First-principles data

Tl2GeO3 (Cmc2_1, no. 36)
functional: r2SCAN+rVV10 shifted to the HSE06 gap
refractive index at 589 nm (along a): 2.40
refractive index at 589 nm (along b): 2.37
refractive index at 589 nm (along c): 2.41

SnAgYTe3 (P2_1/m, no. 11)
functional: r2SCAN+rVV10 shifted to the HSE06 gap
refractive index at 589 nm (perpendicular to the bc plane): 4.58
refractive index at 589 nm (along c): 5.54
refractive index at 589 nm (along b): 5.68